Simulation summary

## W (110), bare, HfCl4 adsorbed on a full inhibitor layer of p-toluidine (bound by toluidine → C7H8N* + ½ H2; 2.0 per nm²), less one molecule per cell,, 1.48 nm² cell
r²SCAN+rVV10 results
minimum Hf(molecule)–W(surface) distance: 2.82 Å
Hf height of the precursor above the pristine layer's top heavy atom: 0.0 Å
q_Bader of the adsorbed molecule: -1.05 e